r²SCAN run on BaSF in P4/nmm finished: formation energy per atom = -2.67 eV per atom
r2SCAN+rVV10 run on Th3P4 in I-43d finished: formation energy per atom = -1.64 eV per atom [experiment: formation enthalpy -1195.1 kJ/mol (298 K, relative to white phosphorus)]
r2SCAN+rVV10 run on Sc2SbTe in R-3m finished: formation energy per atom = -1.25 eV per atom
r²SCAN run on LaPtSb in P63mc finished: formation energy per atom = -1.34 eV per atom